Calculated properties

We ran r2SCAN+SOC on cubic LaYRhCu (F-43m) and found that its DOS within ~0.2 eV of EF is 0.632 states/eV per atom and its average Fermi velocity is 5.528 10⁵ m/s. We ran r2SCAN meta-GGA on the Vac_Ag (q = 0) defect (site 4 of 4) in tetragonal Ag9In2Ga (P4/mmm) (24-atom cell, from the pure elements) and found that its defect formation enthalpy ΔHf is 0.6 eV. When orthorhombic Ca2Pd4SnGe3 (C222) is calculated with r2SCAN meta-GGA, the DOS within ~0.4 eV of EF is 0.432 states/eV per atom. We ran DFT (PBEsol) on the (010) surface of SrPd2Al (Pmmn) (13.7 Å film) and found that its WF is 3.7 eV.